First-principles data

ordered InAs₀.₆Sb₀.₄ (C2/m), neutral arsenic-on-indium antisite defect (AsIn) (site 1 of 3), 30 atoms/cell by DFT (PBEsol) -> DOS near EF (about ±0.4 eV) 0.503 states/eV per atom
Hf₃WAl₈ (Cm), neutral hafnium-on-aluminum antisite defect (HfAl) (site 1 of 4), 36 atoms/cell by DFT (PBEsol) -> DOS near EF (about ±0.4 eV) 0.499 states/eV per atom
ScBiO₄ (Cmmm), hafnium dopant on a scandium site (HfSc), 1 of 4 replaced by PET-OMat-S+D3(BJ) (machine-learned potential) -> substitutional energy -1.70 eV
Au2SnBi2 (P21/m), (010) surface, 6.5 Å film by DFT (PBEsol) -> surface energy σ 0.47 J m⁻²
ordered CdSe₀.₅S₀.₅ (Cmmm) by HSE06 hybrid DFT -> mixing energy relative to CdSe and CdS in the P42/mnm structure 2.774 meV atom⁻¹
Pd3Al (P4/mbm), neutral H interstitial, 32-atom cell by BEEF-vdW -> DOS near EF (about ±0.4 eV) 0.506 states/eV per atom
Ir₃Rh (P4/mmm), nickel dopant on an iridium site (NiIr) (next to 12 Ir), 1 of 24 replaced by MACE-MPA-0 (machine-learned potential) -> substitutional energy 0.17 eV
ScHfAg (Pnma) by HSE06 hybrid DFT (remark: doubtful: it includes the strain energy of another functional's geometry) -> formation energy -0.08 eV atom⁻¹
K₈CaSe₉ (Cm), middle one of the dopant pairs by PET-MAD-S 1.6 (machine-learned potential) -> E(pair) − E(isolated defects) 0.134 eV
Sc₃SnO (Pm3̄m) by HSE06 hybrid DFT -> DOS near EF (about ±0.4 eV) 0.776 states/eV per atom
CuAl₇ (P4/mmm), silver dopant on a copper site (AgCu), 1 of 8 replaced by DFT-LDA -> DOS near EF (about ±0.4 eV) 0.360 states/eV per atom
Sc4ZrO (P-1), neutral Zr interstitial, 36-atom cell, from the pure elements by r2SCAN+SOC (remark: doubtful: it includes the strain energy of another functional's geometry) -> E_f 2.30 eV